{"compound": "MoBaAsPO8", "space_group": "Cm", "method": "MS2", "remark": "doubtful: it includes the strain energy of another functional's geometry", "mixing energy relative to BaMoP2O8 and BaMoAs2O8 in the C2/m structure [meV per atom]": 11.29}